First-principles data

orthorhombic La3AuN (Cmcm) was studied in DFT (PBEsol), where its E_form equals -0.9 eV/atom.